Computed values

When an atomically thin sheet of 2H-WSSe (No. 186) (1 layer) is calculated with rev-vdW-DF2 (remark: doubtful), the CBM depth below vacuum is 3.4 eV.
When a (001) surface slab of silver (about 10 Å thick, with Au for the outermost Ag) is calculated with WC, the WF is 5.1 eV.
We ran PBE+D3(BJ) on a neutral antimony monovacancy (site 4 of 5) in triclinic BiSb₅S₄Te₅ (No. 1) (30-atom cell, from the pure elements) and found that its defect formation energy is 1.6 eV.
We ran GGA-PBE on orthorhombic ZnNiLaSi (No. 65) and found that its min. optical phonon freq. at Γ (imag. as negative) is 59.26 1/cm.
When a neutral arsenic monovacancy (site 5 of 6) in trigonal AlGaAs₂ (No. 156) (36-atom cell, from the pure elements) is calculated with PET-OMat-S+D3(BJ) (machine-learned potential), the defect formation energy is 3.0 eV.
We ran DFT-LDA on a neutral bismuth antisite on the tellurium site (site 5 of 6) in a sheet of BiScSb₂Te₆ (20-atom cell) (remark: doubtful) and found that its net magnetic moment of the simulation cell (spin only) is 0.000 Bohr magnetons and its largest local spin magnetic moment μ_spin is 0.000 Bohr magnetons.
When PbSnSe3 (R3m) is calculated with rev-vdW-DF2, the length of lattice vector a is 4.039 angstrom, the c-axis lattice parameter is 28.92 angstrom, the ρ_calc is 6.862 g/cc, the ⟨dNN⟩ is 2.815 angstrom and the average spacing between neighboring layers is 9.639 angstrom.
When D022 tantalum trialuminide(100) (7.7 Å film) is calculated with rev-vdW-DF2, the computed band gap is 0.0 eV. In experiments on bulk TaAl3 (I4/mmm), the band gap is 0 eV (metallic, no gap).
When rhombohedral ZnK₄P₂(112̄0) (No. 166) (11.2 Å film) is calculated with GGA-PBEsol, the ionization potential is 2.7 eV.
When the (11-20) surface of Pb5S4Se (R-3m) (6.4 Å film) is calculated with BLYP (remark: doubtful: the gap is so narrow that the bands may be crossed or inverted), the computed smallest direct gap is 0.073 eV.
When C substituting for N (site 6 of 6) in In5AlN6 (P3m1) (1 in 18) is calculated with GGA-PBEsol (remark: doubtful), the energy of substitution is 3.2 eV.
We ran GGA-PBE on the (10-10) surface of dhcp Al (P63/mmc) (7.4 Å film) and found that its ⟨dNN⟩ is 2.836 angstrom, its slab thickness d between the centres of the outermost atoms is 6.558 angstrom and its smallest interatomic separation is 2.826 angstrom.
We ran GGA-PBE on tetragonal NiRuHf₂(110) (No. 123) (4.5 Å film) and found that its WF is 3.9 eV.
When tetragonal WGeSi(110) (No. 107) (4.6 Å film) is calculated with GGA-PBEsol, the surface energy σ is 2.2 J/m2.
We ran DFT-LDA on L10 CuNi (No. 123) and found that its mean atomic volume is 10 Å3/atom.
When FeB-type hafnium monosilicide(100) (13.8 Å film) is calculated with GGA-PBE, the WF is 2.8 eV.
We ran MEAM (force field) on hcp iridium(0001) (No. 194) (11.1 Å film) and found that its surface energy σ is 2.8 J/m2.
We ran r²SCAN on neutral oxygen at an interstitial site in hexagonal Al₉Fe₂Ba (No. 191) (24-atom cell, from the pure elements) (remark: doubtful) and found that its defect formation energy is -1.4 eV.
We ran DFT-LDA on the (001) surface of perovskite YTiO3 (Pnma) (5.2 Å film) and found that its surface energy σ is 1.5 J/m2.
We ran GGA-PBEsol on rhombohedral ZnCuSTe (No. 160) and found that its mean atomic volume is 22 Å3/atom.
We ran r²SCAN on monoclinic AlGa₂InSb₃As (No. 8) and found that its ρ_calc is 5.178 g/cc, its ⟨dNN⟩ is 2.590 angstrom, its length of lattice vector a is 14.43 angstrom, its unit-cell parameter b is 4.336 angstrom, its c-axis lattice parameter is 7.509 angstrom and its ∠(a, c) of the conventional cell is 99.97 °.
We ran GGA-PBEsol on monoclinic Al₃Ga₂InP₃As₃ (No. 8) and found that its Vickers hardness predicted by an empirical model is 6.277 GPa, its aggregate compressional wave velocity VP is 5.673 km s⁻¹, its polycrystalline shear wave velocity is 3.204 km s⁻¹ and its Debye characteristic temperature from elastic data is 376.9 K.
We ran r2SCAN+rVV10 on trigonal VWS₃Se (No. 156) and found that its average DOS within approximately ±0.4 eV of the Fermi level is 0.131 states/eV per atom, its degree of spin polarisation around EF is -30.61 % and its largest local spin magnetic moment μ_spin is 0.854 Bohr magnetons.
We ran GGA-PBEsol on a neutral Si vacancy (next to 4 Si) in SiGe (P3m1) (32-atom cell) and found that its avg. 1NN radial relaxation around the defect (+ outward, − inward) is -0.159 angstrom and its maximum change in position of a host atom is 0.527 angstrom.
We ran PBE+D3 on trigonal Li₃Na₃Sb₂(112̄0) (No. 156) (12.7 Å film) (remark: doubtful: it includes the strain energy of another functional's geometry) and found that its surface energy σ is 0.5 J/m2.
When ZrTi2SnS8 (P2) is calculated with rev-vdW-DF2, the length of lattice vector a is 5.750 angstrom, the unit-cell parameter b is 7.134 angstrom, the c-axis lattice parameter is 6.114 angstrom, the ρ_calc is 3.722 g/cc, the ⟨dNN⟩ is 2.459 angstrom and the ∠(a, c) of the conventional cell is 90.38 °.
We ran GGA-PBE on tetragonal GaIn₂P₃(100) (No. 119) (4.1 Å film) and found that its CBM depth below vacuum is 3.9 eV.
When the (11-20) surface of wurtzite MgTe (P63mc) (9.1 Å film) is calculated with r2SCAN+rVV10, the CBM depth below vacuum is 2.9 eV.
We ran GGA-PBE on a neutral sulfur monovacancy (site 3 of 5) in a sheet of MoW₂S₅Se (27-atom cell) (remark: doubtful) and found that its ionization potential is 5.7 eV.
We ran PBE+D3 on the (0001) surface of 4H-Cu (P63/mmc) (6.3 Å film) (remark: doubtful) and found that its average DOS within approximately ±0.2 eV of the Fermi level is 0.362 states/eV per atom.
When the (001) surface of rock-salt MgS (Fm-3m) (10.4 Å film) is calculated with PW91, the computed band gap is 2.9 eV.
When rhombohedral PtCs₂Cl₃Br₃ (No. 160) is calculated with GGA-PBE, the elastic constant C44 is 4.27 GPa and the highest Γ-point phonon frequency of the simulation cell is 300.9 1/cm.